Formula & Method & Remark & Energy of a form that breaks surface bonds, relative to the lowest intact form [eV] \\
\hline
clean RuO2(110) surface with an adsorbed Al_6 cluster & DFT (PBEsol) & the slab's magnetism may be an artefact; the same calculation in r2SCAN+rVV10 missed its lab check; reactions weren't searched for, so a lower one may exist & -6.53 \\